Calculated properties

Q: What does RPBE ΔSCF on r2SCAN+rVV10 geometries give for an N atom (in C8H24N4Ta; bonded to 2 C and Ta) of reacted Ta(NMe2)5 (split into C8H24N4Ta (on W) and C2H6N (on W)) on bare W(110) (coverage 0.88 per nm²) (remark: its lab check passed, but had no case like this; other products may be lower; the hole is probably overscreened in this small cell; a charge-transfer final state, so the main line may lie higher)?
A: The EB(N 1s) (EF = 0, calibrated to one experimental line) is 398.08 eV.

Task: estimate the r²SCAN result for a Ga atom (bonded to 4 O; 3.72 Å from the defect) at interstitial H (charge -1; as a hydroxyl; nearest metals Zn at 2.6 Å, In at 2.8 Å, Ga at 2.9 Å, Ga at 2.9 Å and In at 3.1 Å) in amorphous InGaZnO4 of low density (5.53 g/cm³) (remark: such values missed their lab check; a learned potential made the glass; it may ionize in a larger cell; metals trap two of the electrons, and in HSE06 such forms are almost never as stable as charge +1; the sign means little, as η is near 1).
Answer: ⁷¹Ga quadrupolar coupling constant C_Q -17.3 MHz and electric field gradient asymmetry parameter 0.93

Task: estimate the r2SCAN+rVV10 result for the reaction [CHO2]* + MoCl5 → Cl* + [CHO2]MoCl4 at a full inhibitor layer of HCOOH (bound by HCOOH + OH* → CHO2* + H2O; 4.1 per nm²), less one molecule per cell, on amorphous SiO2 surface with an OH density of 4.1 nm⁻² (cell footprint 1.45 nm²) (remark: not checked against measurements; one patch of a glass that a learned potential made; the slab has a lower form).
Answer: reaction energy from the separated reactants to the adsorbed products -0.49 eV

Q: What does HISS give for a missing oxygen atom near the interface of o-Hf0.5Zr0.5O2(100) on a-SiO2 (1.8 Å into the amorphous SiO2 from interface 1, total charge 0, reaction: Si-Si + a free H atom → Si• + H-Si, or a bridge of H) (remark: one path at one site in one model; an end point may not be fully relaxed; may include a change elsewhere in the stack; not checked against measurements)?
A: The energy of the initial state relative to the neutral site alone and a free H atom is 0.07 eV and the energy of the transition state relative to the neutral site alone and a free H atom is 0.13 eV.

Q: What does vdW-DF2 give for TiCl4 on unpassivated, bare Ru(0001) (undissociated, 0.99 molecules/nm²)?
A: The minimum Ti-Ru distance between adsorbate Ti and surface Ru is 2.25 Å.

Task: estimate the LAK ΔSCF on r2SCAN geometries result for a Ga atom (neighbours O at 1.80, 1.84, 1.99 and 2.05 Å; H at 1.68 Å; nearest metal Ga at 2.79 Å; 1.68 Å from the defect) at an O vacancy holding one H (charge -1; as H on metal; the missing O was bonded to 4 Ga; nearest metals Ga at 1.7 Å, Ga at 2.0 Å, Ga at 2.2 Å, Ga at 2.2 Å and Ga at 3.3 Å) in amorphous In-Ga oxide (In:Ga = 1:2) (remark: not checked against measurements; a learned potential made the glass; it may ionize in a larger cell; metals trap two of the electrons, and in HSE06 such forms are almost never as stable as charge +1; without the cell's charged background, about 0.2 eV higher per unit of positive charge).
Answer: core-electron binding energy shift ΔCEBE of Ga 2p from the Ga mean in the defect-free film 0.07 eV

Task: estimate the HSE06 result for a vacancy of Hf in monoclinic HfO2 (P21/c) (net spin 1 μB at charge -1 and 0 μB at charge -2, in a metastable form at charge -2) (remark: one charge is never the lowest (negative U); the host also self-traps holes; such energies were too low in their lab check).
Answer: Eem for hole capture at q = -2 (vertical, if radiative) 0.70 eV and vertical excitation energy from the VBM to the defect level, initial charge state -1 4.36 eV

Task: estimate the rev-vdW-DF2 result for the elementary step CH3C* → CH3* + C* on NiSi(111) with mixed Ni/Si termination (remark: not checked against measurements; the surface itself rearranges).
Answer: reaction energy at infinite separation of the adsorbed species -0.04 eV

Q: What does PBE0-D3(BJ)//ωB97X-D3(BJ) give for gaseous MoO3 (name: molybdenum trioxide)?
A: The first adiabatic ionization energy is 10.93 eV.

Task: estimate the RPBE//rev-vdW-DF2 result for an adlayer of CH2CHCH2 on Si-terminated PtSi(011) (axes b < a < c) (1.58 nm² of surface per periodic cell) (remark: not checked against measurements; the surface itself rearranges; a forced packing, past saturation).
Answer: E_form per adsorbate (mean, 8.2 nm⁻², reference states CH4(g), H2(g)) 4.35 eV and E_form per adsorbate (mean, 8.9 nm⁻², reference states CH4(g), H2(g)) 4.68 eV

Q: What does r2SCAN+rVV10 give for the reaction Si-O + HBr → Si-Br + H-O of one molecule with one Si-O bond in phosphorus-doped oxide (PSG) with 1 P per 8 Si (Si32P4O74 cell) (before reaction, molecule adjacent to a single bond of length 1.63 Å selected for low TS energy, target Si bound to 4 O, departing O bound to 2 Si with a bond angle of 127°) (remark: the glass is a bond-switching model)?
A: The separation between the Si under attack and the departing O is 1.63 Å, the Si···Br separation of the attacked centre and the guest molecule's Br is 4.02 Å, the distance between the Br of the molecule and the transferred H is 1.43 Å and the interatomic distance between the departing O and the migrating H is 2.33 Å.

Task: estimate the HISS result for substitutional N on the O site in amorphous In-Ga-O (In:Ga = 1:1) (mean over sites, EF = Ec, versus ½N2 and ½O2) (remark: a learned potential made the glass; not checked against measurements, and a related check on crystals missed).
Answer: defect formation energy, q = +1 5.92 eV and defect formation energy, q = -1 3.68 eV